{"compound": "Ir2Ru3V", "space_group": "P-62m", "method": "DFT-PBEsol", "room-temperature resistivity [μΩ-cm]": 15}
{"compound": "Be2Mo", "space_group": "Fd-3m", "method": "DFT-PBEsol", "room-temperature resistivity [μΩ-cm]": 18}